Computed values

We ran DFT-PBEsol on a (010)-oriented B4NP2As surface [No. 8] (6.1 Å thick film) and found that its electron affinity is 4.6 eV.
When Ni_{V} (4-fold site) in β-vanadium pentoxide (1 out of 8) is calculated with PBEsol+SOC, the net spin moment of the cell is 0.999 μB, the largest spin moment on one atom is 0.596 μB and the largest orbital moment on one atom, in size is 0.005 μB.
When neutral Fe_{Zr} in Fe4ZrP2 [No. 136] (28-atom supercell) is calculated with DFT-PBEsol, the density of states within about 0.4 eV of the Fermi level is 1.037 states/eV per atom, the spin polarisation near the Fermi level is -6.39 %, the net spin moment of the cell is 12.69 μB and the largest spin moment on one atom is 2.694 μB.
We ran MS0 on Cr_{Ge} in tetragonal copper cadmium germanium selenide (1 out of 5) and found that its net spin moment of the cell is 2 μB and its largest spin moment on one atom is 2.675 μB.
We ran BLYP on a (11-20)-oriented KNCO surface [No. 160] (6.2 Å thick film) and found that its surface energy is 0.2 J/m2.
We ran DFT-r2SCAN on a (001)-oriented scheelite-type potassium perruthenate surface (12.6 Å thick film) and found that its mean distance to the nearest neighbour is 1.899 Å, its distance between the film's outermost nuclei is 11.29 Å and its shortest distance between two atoms is 1.717 Å.
When Zn_{In} (site 2 of 3) in ordered In0.5Ga0.5N [No. 6] (1 out of 6) is calculated with PET-MAD-S 1.6 (machine-learned potential), the substitution energy is 0.9 eV.
We ran HISS on the (010) surface of Cd2Hg2STe3 [Cm] (11.2 Å film) and found that its electron affinity is 4.3 eV.
We ran TASK on B_{Si} in orthorhombic magnesium silicon nitride (1 out of 8) and found that its net spin moment of the cell is 0.999 μB and its largest spin moment on one atom is 0.274 μB.
We ran DFT-r2SCAN on GaAl31Ti8Hf8 [No. 160] and found that its lattice constant a is 10.38 Å and its lattice constant c is 25.40 Å.
We ran DFT-r2SCAN on Al5AgNi4 [No. 123] and found that its formation energy is -0.6 eV/atom.
When a (11-20)-oriented AuLaSi surface [No. 187] (8.6 Å thick film) is calculated with PET-OMat-S (machine-learned potential), the surface energy is 1.1 J/m2.
We ran HISS on Al2CuNi3 [No. 123] and found that its density of states within about 0.2 eV of the Fermi level is 0.360 states/eV per atom.
When Au_{Zn} (3-fold site) in ZnCdSiO4 [No. 8] (1 out of 4) is calculated with DFT-r2SCAN, the net spin moment of the cell is 1 μB and the largest spin moment on one atom is 0.374 μB.
We ran HSE06+D3(BJ) on a neutral V vacancy (site 3 of 3) in VTe2 [P-6m2] (36-atom cell) and found that its net spin moment of the cell is 11.91 μB and its largest spin moment on one atom is 1.679 μB.
When ordered PdIn0.5Ga0.5 [No. 123] is calculated with DFT-PBEsol, the density of states within about 0.2 eV of the Fermi level is 0.383 states/eV per atom, the mean Fermi velocity is 7.810 10⁵ m/s, the shear modulus (Hill average) is 36.89 GPa, the Young's modulus (Hill average) is 101.9 GPa, the elastic constant C11 is 177.8 GPa and the elastic constant C12 is 131.1 GPa.
When Sc4Ni5Zn [P4/mmm] is calculated with DFT-r2SCAN, the lattice constant a is 3.123 Å and the lattice constant c is 15.15 Å.
We ran DFT-HSE06 on a (110)-oriented Sn2Ca2AsP surface [No. 99] (8.9 Å thick film) (remark: doubtful: the k-mesh, or the interpolation on it, may be too coarse) and found that its work function is 3.7 eV.
When Sc_{Ca} in GaCaSrSi [No. 38] (1 out of 7) is calculated with DFT-r2SCAN, the substitution energy is 0.2 eV.
When Ti2NbSi3C6 [No. 156] is calculated with DFT-r2SCAN, the density of states within about 0.4 eV of the Fermi level is 0.249 states/eV per atom.
When Ru2PO5 [I41/amd] is calculated with DFT-PBEsol, the volume is 11 Å³/atom.
When a neutral C vacancy (site 7 of 8) in Hf5Ti3C8 [P1] (48-atom cell, from the pure elements) is calculated with DFT-r2SCAN, the formation energy is 1.0 eV.
We ran rev-vdW-DF2 on a sheet of LuScS2Br2 [Pmm2] (1 layer) and found that its calculated smallest direct gap is 2.236 eV.
We ran HISS+SOC on a (100)-oriented AuPtLaSi2 surface [No. 129] (10.8 Å thick film) and found that its work function is 4.2 eV.
We ran DFT-PBEsol on CoFe2Mn2 [No. 69] and found that its longitudinal speed of sound in a polycrystal is 6.389 km/s, its transverse speed of sound in a polycrystal is 3.266 km/s and its elastic Debye temperature is 494.6 K.
We ran PBEsol+DMFT on a (001) slab of TiRbSe2 (≈8-Å-thick layer with the outermost Se substituted by Te, indices in the ordered crystal's lattice basis) and found that its largest lasting moment of a d shell in the paramagnet is 1.158 μB and its largest instantaneous moment of a d shell is 1.758 μB.
We ran DFT-HSE06 on a neutral Nb-on-Rh antisite in NbRhCoGa [I-4m2] (32-atom cell) and found that its density of states within about 0.4 eV of the Fermi level is 0.308 states/eV per atom.
When iridium pernitride [No. 14] is calculated with N12, the volume is 9 Å³/atom.
When Ta substituting for Sc in Sc2TiNbGe2 [P-4m2] (1 in 8) is calculated with vdW-DF3-opt1, the density of states within about 0.4 eV of the Fermi level is 0.753 states/eV per atom.
When Cu_{Au} (14-fold site) in SnAu4Ca3 [No. 166] (1 out of 16) is calculated with r2SCAN+SOC (remark: doubtful: it includes the strain energy of another functional's geometry), the substitution energy is 1.3 eV.
When AuFrI2Cl [No. 139] is calculated with DFT-HSE06, the calculated smallest direct gap is 1.351 eV.
When Al4In3As4Sb3 [No. 1] is calculated with DFT-r2SCAN, the lattice constant a is 4.289 Å, the lattice constant b is 4.289 Å and the lattice constant c is 24.70 Å.